First-principles data

## α-cristobalite SiO₂(101) slab with single (Q3) silanols at a coverage of 4.9 nm⁻², surface O atom (bonded to Si, and to Hf of the adsorbate; 0.4 Å below the adsorbate-free surface's top heavy atom) beside the adsorbed product of the step O-Hf(C5H5)(NMe2)(OH)* + H2O → O-Hf(C5H5)(OH)2* + HNMe2 (earlier: HfCp(NMe2)3 binds at O-H and loses NMe2 as HNMe2, then H2O replaces the grafted group's NMe2 with OH, releasing HNMe2), at a coverage of 0.61/nm²
PBEsol ΔSCF on r2SCAN+rVV10 geometries results
remark: its lab check passed, but had no case like this; the product may have lower forms
core-level O 1s binding energy (from the vacuum level of the adsorbate-free surface, calibrated to one measured line): 536.91 eV
core-level O 1s binding-energy shift (relative to the substrate's own line): -1.03 eV

## hydroxylated (1̄11) face of monoclinic-phase HfO₂ bearing 2.3 terminal and 2.3 bridging OH groups per square nanometer, surface O atom (bonded to 2 Hf, and to Si of the adsorbate; 0.5 Å below the adsorbate-free surface's top heavy atom) beside reacted Si2Cl6 (split into Cl5Si2 (on Hf and O) and Cl (on Hf)), at a coverage of 0.76/nm²
PBEsol ΔSCF on r2SCAN+rVV10 geometries results
remark: its lab check passed, but had no case like this; other products may be lower
core-level O 1s binding energy (from the vacuum level of the adsorbate-free surface, calibrated to one measured line): 536.33 eV
core-level O 1s binding-energy shift (relative to the substrate's own line): 0.99 eV